r²SCAN predicts that potassium lanthanum tetrafluoride (space group No. 174) has a volume of 15.5 Å³/atom.